Simulation summary

We ran HISS + one-dimensional multiphonon theory with HSE06 coupling on the As–As complex (As_Si–As_Si) in Si-I (spin-polarized, total moment 1 μB at charge state +1 and 0 μB at charge state 0) (remark: it has rearranged away from the named sites; the pair isn't bound at some charges; one vibration describes it poorly; such values missed their lab check badly, and real capture can be far faster) and found that its σ_p(T = 300 K) for direct multiphonon capture of a hole at a defect of charge 0 is 2.2e-16 cm².

We ran DD-r2SCAN + one-dimensional multiphonon theory with HSE06 coupling on Sn on La's site in hexagonal La2O3 [P-3m1] (net spin 0 μB at charge +1 and 1 μB at charge 0, in a metastable form at charge +1) (remark: one charge is never the lowest (negative U); from an extrapolated curve; other routes probably dominate; such values missed their lab check badly, and real capture can be far faster) and found that its electron capture cross-section σ_n at 300 K via direct multiphonon emission, defect charge q = +1 before capture is 2.2e-19 cm².

We ran HISS + one-dimensional multiphonon theory with HSE06 coupling on a K dopant on an Al site (K_Al) in wurtzite AlN (spin-polarized, total moment 1 μB at charge state -1 and 0 μB at charge state -2) (remark: from an extrapolated curve; other routes probably dominate; such values missed their lab check badly, and real capture can be far faster) and found that its σ_p(T = 300 K) for direct multiphonon capture of a hole at a defect of charge -2 is 6.8e-20 cm².

When the Al–Al complex (Al_Si–Al_Si) in 4H-CSi (hh configuration (hexagonal Si site + hexagonal Si site), total magnetic moment 1 μB for q = -1 and 0 μB for q = -2) is calculated with DD-r2SCAN + one-dimensional multiphonon theory with HSE06 coupling (remark: the pair isn't bound at some charges; from an extrapolated curve; such values missed their lab check badly, and real capture can be far faster), the σ_p(T = 300 K) for direct multiphonon capture of a hole at a defect of charge -2 is 5e-15 cm².

When a Nb dopant on an In site (Nb_In) in cubic InP [No. 216] (spin-polarized, total moment 0 μB at charge state +2 and 1 μB at charge state +1) is calculated with r2SCAN + one-dimensional multiphonon theory with HSE06 coupling (remark: other routes probably dominate; such values missed their lab check badly, and real capture can be far faster), the σ_p(T = 300 K) for direct multiphonon capture of a hole at a defect of charge +1 is 6.7e-20 cm².

We ran HISS + one-dimensional multiphonon theory with HSE06 coupling on Ti on Hf's site next to interstitial N in monoclinic HfO2 [P21/c] (net spin 0 μB at charge -1 and 1 μB at charge -2, in a metastable form at charge -2) (remark: one charge is never the lowest (negative U); one vibration describes it poorly; such values missed their lab check badly, and real capture can be far faster) and found that its electron capture cross-section σ_n at 300 K via direct multiphonon emission, defect charge q = -1 before capture is 1.9e-20 cm².

We ran HISS + one-dimensional multiphonon theory with HSE06 coupling on the vacancy–H complex (V_Zn–Hᵢ) in B4 OZn (spin-polarized, total moment 2 μB at charge state +1 and 1 μB at charge state 0) (remark: such values missed their lab check badly, and real capture can be far faster) and found that its σ_p(T = 300 K) for direct multiphonon capture of a hole at a defect of charge 0 is 1.1e-14 cm².

When a Cl dopant on a S site (Cl_S) in 2H-MoS₂ [No. 194] (spin-polarized, total moment 0 μB at charge state +1 and 1 μB at charge state 0) is calculated with HSE06 + one-dimensional multiphonon theory (remark: the carrier changes its orbital on the way; other routes probably dominate; such values missed their lab check badly, and real capture can be far faster), the σ_p(T = 300 K) for direct multiphonon capture of a hole at a defect of charge 0 is 9.1e-20 cm², the σ_p(T = 150 K) for direct multiphonon capture of a hole at a defect of charge 0 is 3.8e-21 cm², the σ_p(T = 450 K) for direct multiphonon capture of a hole at a defect of charge 0 is 4.2e-19 cm², the direct multiphonon hole capture coefficient at 300 K for the defect in charge state 0 is 1.3e-12 cm³/s and the E_a of the hole-capture cross-section σ_p(T) around 300 K (initial charge state q = 0) is 0.11 eV.

When the S vacancy (V_S) in zinc-blende SZn (spin-polarized, total moment 0 μB at charge state +2 and 1 μB at charge state +1) is calculated with HISS + one-dimensional multiphonon theory with HSE06 coupling (remark: one charge is never the lowest (negative U); such values missed their lab check badly, and real capture can be far faster), the electron capture cross-section σ_n at 300 K via direct multiphonon emission, defect charge q = +2 before capture is 3.7e-14 cm².

When the In vacancy (V_In) in monoclinic GaInO₄Zn [No. 10] (cations ordered, In site, first shell of 6 O with mean distance 2.19 Å, m_tot = 1 μB at q = 0 and 2 μB at q = -1, metastable (not lowest-energy) state at q = 0) is calculated with HISS + one-dimensional multiphonon theory with HSE06 coupling (remark: may be a broken-symmetry spin state; one charge is never the lowest (negative U); the carrier's state changes on the way, so the curve is extrapolated; from an extrapolated curve; such values missed their lab check badly, and real capture can be far faster), the electron capture cross-section σ_n at 300 K via direct multiphonon emission, defect charge q = 0 before capture is 2.7e-19 cm².

We ran DD-r2SCAN + one-dimensional multiphonon theory with HSE06 coupling on the Mg–Ti complex (Mg_Si–Ti_Si) in beta-N₄Si₃ (spin-polarized, total moment 0 μB at charge state -2 and 1 μB at charge state -3) (remark: the pair isn't bound at some charges; the repulsion is overstated; such values missed their lab check badly, and real capture can be far faster) and found that its electron capture cross-section σ_n at 300 K via direct multiphonon emission, defect charge q = -2 before capture is 3.8e-21 cm².

When the Ca–Mn complex (Ca_Ga–Mn_Ga) in α-GaN (spin-polarized, total moment 2 μB at charge state +1 and 3 μB at charge state 0) is calculated with HSE06 + one-dimensional multiphonon theory (remark: from an extrapolated curve; other routes probably dominate; such values missed their lab check badly, and real capture can be far faster), the electron capture cross-section σ_n at 300 K via direct multiphonon emission, defect charge q = +1 before capture is 3.7e-24 cm², the electron capture cross-section σ_n at 150 K via direct multiphonon emission, defect charge q = +1 before capture is 1.4e-24 cm², the electron capture cross-section σ_n at 450 K via direct multiphonon emission, defect charge q = +1 before capture is 1.9e-23 cm², the direct multiphonon electron capture coefficient at 300 K for the defect in charge state +1 is 9.7e-17 cm³/s and the activation energy of the electron capture cross-section near 300 K, charge state +1 is 0.08 eV.

When the F–Sn complex (F_O–Sn_Si) in α-quartz O₂Si [No. 154] (N↑ − N↓ equivalent to 1 μB at q = 0 and 0 μB at q = -1, higher-lying local minimum at q = -1) is calculated with r2SCAN + one-dimensional multiphonon theory with HSE06 coupling (remark: it has rearranged away from the named sites; such values missed their lab check badly, and real capture can be far faster), the electron capture cross-section σ_n at 300 K via direct multiphonon emission, defect charge q = 0 before capture is 5.3e-19 cm².

We ran DD-r2SCAN + one-dimensional multiphonon theory with HSE06 coupling on the Ga–vacancy complex (Ga_Hf–V_O) in HfO₄Zr [No. 7] (on the O sublattice with 2 Hf and 1 Zr neighbours, average bond length 2.11 Å, total magnetization 0 μB for q = -1 and 1 μB for q = -2) (remark: such values missed their lab check badly, and real capture can be far faster) and found that its electron capture cross-section σ_n at 300 K via direct multiphonon emission, defect charge q = -1 before capture is 4e-16 cm².

When Sc on Zn's site in ZnTe [F-43m] (net spin 0 μB at charge +1 and 1 μB at charge 0) is calculated with HSE06 + one-dimensional multiphonon theory (remark: other routes probably dominate; depends on where the coupling is taken; such values missed their lab check badly, and real capture can be far faster), the electron capture cross-section σ_n at 300 K via direct multiphonon emission, defect charge q = +1 before capture is 1.8e-19 cm², the electron capture cross-section σ_n at 150 K via direct multiphonon emission, defect charge q = +1 before capture is 7.6e-21 cm², the electron capture cross-section σ_n at 450 K via direct multiphonon emission, defect charge q = +1 before capture is 8.4e-19 cm², the direct multiphonon electron capture coefficient at 300 K for the defect in charge state +1 is 6e-12 cm³/s and the activation energy of the electron capture cross-section near 300 K, charge state +1 is 0.11 eV.

When a Hg dopant on an In site (Hg_In) in cubic In₂O₃ (In site surrounded by 6 O atoms averaging 2.19 Å away, m_tot(q = 0) = 1 μB, m_tot(q = -1) = 0 μB) is calculated with DD-r2SCAN + one-dimensional multiphonon theory with HSE06 coupling (remark: the host also self-traps holes; from an extrapolated curve; other routes probably dominate; such values missed their lab check badly, and real capture can be far faster), the σ_p(T = 300 K) for direct multiphonon capture of a hole at a defect of charge -1 is 9.1e-19 cm².

We ran HISS + one-dimensional multiphonon theory with HSE06 coupling on a Ni dopant on a Ti site (Ni_Ti) in rutile (O₂Ti) (spin-polarized, total moment 1 μB at charge state -1 and 2 μB at charge state -2) (remark: depends on the cell's size; the host also self-traps holes; other routes probably dominate; such values missed their lab check badly, and real capture can be far faster) and found that its σ_p(T = 300 K) for direct multiphonon capture of a hole at a defect of charge -2 is 1.8e-18 cm².

We ran DD-r2SCAN + one-dimensional multiphonon theory with HSE06 coupling on a Fe dopant on a Ge site (Fe_Ge) in rutile GeO₂ [No. 136] (N↑ − N↓ equivalent to 2 μB at q = 0 and 3 μB at q = -1, higher-lying local minimum at q = -1) (remark: a lower electronic state was found; depends on where the coupling is taken; such values missed their lab check badly, and real capture can be far faster) and found that its electron capture cross-section σ_n at 300 K via direct multiphonon emission, defect charge q = 0 before capture is 2.5e-22 cm².

We ran HISS + one-dimensional multiphonon theory with HSE06 coupling on a Cr dopant on a Zn site (Cr_Zn) in zinc-blende SeZn [No. 216] (spin-polarized, total moment 3 μB at charge state +1 and 4 μB at charge state 0) (remark: such values missed their lab check badly, and real capture can be far faster) and found that its σ_p(T = 300 K) for direct multiphonon capture of a hole at a defect of charge 0 is 1.2e-14 cm².

We ran r2SCAN + one-dimensional multiphonon theory with HSE06 coupling on N on O's site in theta-Al2O3 [C2/m] (on the O site with 3 Al neighbours at a mean 1.79 Å, net spin 0 μB at charge +1 and 1 μB at charge 0) (remark: such values missed their lab check badly, and real capture can be far faster) and found that its σ_p(T = 300 K) for direct multiphonon capture of a hole at a defect of charge 0 is 1.4e-20 cm².

We ran DD-r2SCAN + one-dimensional multiphonon theory with HSE06 coupling on the N vacancy (V_N) in cubic BN [No. 216] (spin-polarized, total moment 1 μB at charge state +2 and 0 μB at charge state +1) (remark: other routes probably dominate; such values missed their lab check badly, and real capture can be far faster) and found that its σ_p(T = 300 K) for direct multiphonon capture of a hole at a defect of charge +1 is 3.8e-22 cm².

We ran HSE06 + one-dimensional multiphonon theory on Zn on Sn's site in rutile SnO2 [P42/mnm] (net spin 2 μB at charge 0 and 1 μB at charge -1) (remark: the same atoms are lower as another defect; the carrier changes its orbital on the way; from an extrapolated curve; other routes probably dominate; depends on where the coupling is taken; such values missed their lab check badly, and real capture can be far faster) and found that its electron capture cross-section σ_n at 300 K via direct multiphonon emission, defect charge q = 0 before capture is 2.1e-17 cm², its electron capture cross-section σ_n at 150 K via direct multiphonon emission, defect charge q = 0 before capture is 1.6e-17 cm², its electron capture cross-section σ_n at 450 K via direct multiphonon emission, defect charge q = 0 before capture is 2.4e-17 cm², its direct multiphonon electron capture coefficient at 300 K for the defect in charge state 0 is 5e-10 cm³/s and its activation energy of the electron capture cross-section near 300 K, charge state 0 is 0.01 eV.

When the C–H complex (C_Si–Hᵢ) in zinc-blende GeSi [No. 216] (atomically ordered alloy, net magnetization 1 μB/cell (q = 0), 0 μB/cell (q = -1), metastable structure at q = -1) is calculated with HISS + one-dimensional multiphonon theory with HSE06 coupling (remark: the same atoms are lower as another defect; from an extrapolated curve; other routes probably dominate; such values missed their lab check badly, and real capture can be far faster), the σ_p(T = 300 K) for direct multiphonon capture of a hole at a defect of charge -1 is 2.3e-24 cm².

When a Fe dopant on a Mg site (Fe_Mg) in cubic MgO [No. 225] (spin-polarized, total moment 4 μB at charge state +2 and 5 μB at charge state +1) is calculated with HSE06 + one-dimensional multiphonon theory (remark: other routes probably dominate; such values missed their lab check badly, and real capture can be far faster), the σ_p(T = 300 K) for direct multiphonon capture of a hole at a defect of charge +1 is 3.1e-24 cm², the σ_p(T = 450 K) for direct multiphonon capture of a hole at a defect of charge +1 is 3.8e-23 cm², the direct multiphonon hole capture coefficient at 300 K for the defect in charge state +1 is 2.4e-17 cm³/s and the E_a of the hole-capture cross-section σ_p(T) around 300 K (initial charge state q = +1) is 0.17 eV.

We ran HISS + one-dimensional multiphonon theory with HSE06 coupling on the N–H complex (N_O–Hᵢ) in β-Ga₂O₃ (at the O site with 3 Ga neighbors (average distance 1.87 Å), spin moment 1 μB in the +1 charge state and 0 μB in the 0 charge state, with the 0 charge state in a metastable structure) (remark: one charge is never the lowest (negative U); the host also self-traps holes; such values missed their lab check badly, and real capture can be far faster) and found that its σ_p(T = 300 K) for direct multiphonon capture of a hole at a defect of charge 0 is 1.4e-24 cm².

We ran r2SCAN + one-dimensional multiphonon theory with HSE06 coupling on a N interstitial (Nᵢ) in zinc-blende AsGa (spin-polarized, total moment 1 μB at charge state 0 and 0 μB at charge state -1) (remark: such values missed their lab check badly, and real capture can be far faster) and found that its electron capture cross-section σ_n at 300 K via direct multiphonon emission, defect charge q = 0 before capture is 1.7e-16 cm².

When a Hf dopant on an Y site (Hf_Y) in cubic O₃Y₂ (at the Y site with 6 O neighbors (average distance 2.28 Å), spin moment 1 μB in the 0 charge state and 0 μB in the -1 charge state, with the 0 charge state in a metastable structure) is calculated with r2SCAN + one-dimensional multiphonon theory with HSE06 coupling (remark: such values missed their lab check badly, and real capture can be far faster), the electron capture cross-section σ_n at 300 K via direct multiphonon emission, defect charge q = 0 before capture is 1.3e-17 cm².

When a Cu dopant on a Si site (Cu_Si) in sinoite (N₂OSi₂) (spin-polarized, total moment 2 μB at charge state -1 and 1 μB at charge state -2) is calculated with r2SCAN + one-dimensional multiphonon theory with HSE06 coupling (remark: from an extrapolated curve; other routes probably dominate; depends on where the coupling is taken; such values missed their lab check badly, and real capture can be far faster), the σ_p(T = 300 K) for direct multiphonon capture of a hole at a defect of charge -2 is 4.9e-20 cm².

When Si on the Hf site (Si_Hf) in tetragonal HfO₄Si [No. 141] (spin-polarized, total moment 2 μB at charge state +2 and 1 μB at charge state +1) is calculated with HSE06 + one-dimensional multiphonon theory (remark: the same atoms are lower as another defect; a real capture probably passes through an excited state; such values missed their lab check badly, and real capture can be far faster), the σ_p(T = 300 K) for direct multiphonon capture of a hole at a defect of charge +1 is 2.4e-21 cm², the σ_p(T = 150 K) for direct multiphonon capture of a hole at a defect of charge +1 is 9.2e-23 cm², the σ_p(T = 450 K) for direct multiphonon capture of a hole at a defect of charge +1 is 1.2e-20 cm², the direct multiphonon hole capture coefficient at 300 K for the defect in charge state +1 is 1.4e-14 cm³/s and the E_a of the hole-capture cross-section σ_p(T) around 300 K (initial charge state q = +1) is 0.11 eV.

When the O vacancy (V_O) in cubic O₃Sc₂ [No. 206] (spin-polarized, total moment 0 μB at charge state 0 and 1 μB at charge state -1) is calculated with HISS + one-dimensional multiphonon theory with HSE06 coupling (remark: such values missed their lab check badly, and real capture can be far faster), the electron capture cross-section σ_n at 300 K via direct multiphonon emission, defect charge q = 0 before capture is 1.1e-14 cm².

When Y on C's site in C [Fd-3m] (net spin 1 μB at charge +2 and 0 μB at charge +1) is calculated with DD-r2SCAN + one-dimensional multiphonon theory with HSE06 coupling (remark: may be a broken-symmetry spin state; the spin is unsure; the carrier changes its orbital on the way; from an extrapolated curve; depends on where the coupling is taken; such values missed their lab check badly, and real capture can be far faster), the σ_p(T = 300 K) for direct multiphonon capture of a hole at a defect of charge +1 is 7.7e-18 cm².

When P on Ge's site next to Sb on Ge's site in diamond-cubic Ge [Fd-3m] (net spin 0 μB at charge +2 and 1 μB at charge +1) is calculated with HISS + one-dimensional multiphonon theory with HSE06 coupling (remark: one charge is never the lowest (negative U); the pair isn't bound at some charges; such values missed their lab check badly, and real capture can be far faster), the σ_p(T = 300 K) for direct multiphonon capture of a hole at a defect of charge +1 is 1.8e-18 cm².